First-principles data

Task: estimate the r2SCAN, from the optical spectrum result for Bi4In8Ga4O21 (space group Cm) (wavelength: 633, thickness: 10).
Answer: conduction-electron plasma energy 3.97 eV

Task: estimate the Boltzmann equation in r2SCAN+U, with Pt's mass set to 47.9 result for PtTiO4 (space group Cmmm) (temperature: 300, mass of: Pt, mass: 47.9).
Answer: interband tunnelling share of the lattice thermal conductivity at 300 K (Boltzmann equation, r²SCAN+U, modified mass for one element) 1.68 %, proportion of heat-carrying phonon scattering caused by 4-phonon interactions at 300 K (Peierls-Boltzmann equation, r2SCAN with a Hubbard U correction, one element assigned a different mass) 9.3 %, phonon MFP at 50% κL accumulation at 300 K from the r2SCAN+U BTE with the atomic mass of one element modified 38.1 nm, a-axis lattice thermal conductivity at 300 K (BTE, r2SCAN+U, atomic mass of one element modified) 16.66 W/m·K, κph along b (300 K, Peierls–Boltzmann equation, r²SCAN+U, mass substitution on one element) 18.11 W/m·K and c-axis lattice thermal conductivity at 300 K from the Boltzmann transport equation in r2SCAN+U with the atomic mass of one element modified 42.59 W/m·K

Q: What does r2SCAN+U give for LiCu2GaTi2O8 (space group Imm2)?
A: The cell volume per atom is 11 Å³ per atom.

Q: What does HSE06+D3 give for Ag2CdGeTe4 (space group I-42m)?
A: The calculated direct band gap is 0.67 eV, the calculated SOC-corrected band gap is 0.42 eV, the D_calc is 6.18 g cm⁻³ and the energy above the convex hull of competing phases is 34 meV atom⁻¹.

Q: What does r2SCAN give for the (100) surface of HfTiTaNb3O8N4 (space group P2_1)?
A: The E_surf is 1.4 J/m^2.

Task: estimate the r2SCAN result for MgB4 (space group Pnma).
Answer: r2SCAN electronic dielectric constant 10.56

Q: What does r2SCAN+rVV10 give for In5GaO8 (space group F-43m)?
A: The photon-energy span of the optically clear window above the lowest-lying plasmon mode is 0.00 eV, the width of the hyperbolic energy window is 0.00 eV, the metric chroma (C*) is 21, the lightness L* is 34, the a* value is 13 and the CIELAB yellow-blue coordinate b* is 16.

Task: estimate the r2SCAN result for the (10-17) surface of YSc2Zr2N5 (space group R-3m).
Answer: work function Φ 2.3 eV

Task: estimate the r2SCAN result for LiIr3O8 (space group Cmmm).
Answer: formation enthalpy -1.0 eV/atom

Task: estimate the r2SCAN result for the (11-20) surface of BeSi2S (space group R3m).
Answer: E_surf 1.1 J/m^2

Q: What does PBEsol give for SrNd3Te4 (space group Pm-3m)?
A: The formation enthalpy is -1.5 eV/atom.

Q: What does r2SCAN+U give for Li3Cr(PO4)2 (space group C2/m)?
A: The magnetization M is 0.0 μB/atom.

Task: estimate the HSE06 result for Zn2SnSi2As2Se (space group P-4m2) (remark: without spin-orbit coupling).
Answer: calculated band-gap energy 0.1 eV

Q: What does r2SCAN give for Li5MgZnAs3 (space group Cm)?
A: The magnetization M is 0.0 μB/atom.

Task: estimate the r2SCAN result for HfZrN2 (space group P6_3/mmc).
Answer: root-mean-square Fermi speed ⟨v_F²⟩^(1/2) 4.83 10⁵ m/s, Drude plasma frequency for E ∥ a 1.39 eV, b-axis plasma frequency 1.39 eV and plasma frequency along the c axis 2.35 eV

Task: estimate the r2SCAN+U result for FeAuO2 (space group R-3m).
Answer: D_calc 9.46 g cm⁻³ and energy above the convex hull of competing phases 23 meV atom⁻¹

Task: estimate the HSE06 result for CaPbSe2 (space group I4_1/amd) (carriers: both).
Answer: me* (HSE06, lightest direction) 0.15 m₀, effective mass m* of electrons along the axis of largest mass from the HSE06 hybrid functional 16.51 m₀, electron density-of-states effective mass (HSE06) 1.21 m₀, assured m*_DOS,e (HSE06) 1.21 m₀, Nv*K* (electrons, HSE06) 12.0 and assured Nv*K* for electrons (HSE06) 12.0

Task: estimate the r2SCAN result for IrZnTl2 (space group P42/mnm).
Answer: formation enthalpy 0.0 eV/atom

Task: estimate the Meep, on r2SCAN result for Ta5W8Cu (space group P4/mmm).
Answer: wire grid polarizer contrast ratio at 365 nm 37.6 dB and TM transmittance of the wire-grid polarizer at 365 nm 64 %

Q: What does r2SCAN give for MgCuSi (space group P6_3/mmc)?
A: The calculated band-gap energy is 0.0 eV.

Q: What does r2SCAN+rVV10 give for Sn5PoTe4 (space group I4/m)?
A: The D_calc is 6.78 g cm⁻³, the energy above the convex hull of competing phases is 2 meV atom⁻¹ and the cohesive energy is 3.23 eV/atom.

Q: What does r2SCAN give for LaMg3Pd2 (space group P6/mmm)?
A: The cell volume per atom is 21 Å³ per atom.

Task: estimate the r2SCAN+rVV10 result for WMoSe4 (space group P-6m2).
Answer: formation enthalpy -0.7 eV/atom

Q: What does r2SCAN give for Co5Ni7 (space group Cmmm)?
A: The magnetization M is 1.2 μB/atom.